| Formula | Case | Theory | Remark | Shortest Al-Cl bond distance [angstrom] | Maximum bond distance r_max(Al–Cl) [angstrom] | Shortest adsorbate–surface Al–O distance [angstrom] | Largest Al(adsorbate)–O(surface) bond distance [angstrom] | z − z(top heavy atom of the adsorbate-free surface) [angstrom] |
|---|---|---|---|---|---|---|---|---|
| hydroxylated (001) surface of anatase TiO2 with 4.7 terminal OH groups per nm² | Al atom (in AlCl2; bonded to 2 Cl, and to 2 O of the surface) of the adsorbed product of the step O-H* + AlCl3 → O-AlCl2* + HCl, coverage 0.78 per nm² | r2SCAN+rVV10 | the real surface's full reconstruction is left out; the product may have lower forms | 2.12 | 2.13 | 1.73 | 1.81 | 1.0 |